Simulation summary

free-standing (011) slab of polar orthorhombic (Pca21) HfO2 with 6 cation layers, polarized along c, with F⁻ adsorbates on the positive surface and fluorine substituted for oxygen on the negative, each at a coverage of 1 per 37 Å²
functional: r2SCAN+rVV10
remark: not checked against measurements
surface energy σ (mean of both faces, relative to the crystal and free HF and H2O at 0 K): 1.27 J/m²
energy with respect to the bulk monoclinic (P21/c) phase and isolated HF and H2O molecules at 0 K: 534.4 meV per cation
ΔE_bulk of the parent phase relative to the m-phase (P21/c): 44.8 meV per cation
reaction energy per pair of surface charges added to the bare film, consuming HF and releasing H2O (negative = favorable): -4.453 eV
vacuum level difference between the polar faces (positive minus negative): 1.96 eV
ΔIP vs. bare film (bulk VBM reference, mean of both surfaces): 1.04 eV